Simulation summary

According to PET-OMAD-S (machine-learned potential), a (0 1 0) slab of monoclinic Si2GeN4 (P2_1/m) (4.4 Å slab) has a surface energy σ of 2.66 J m-2.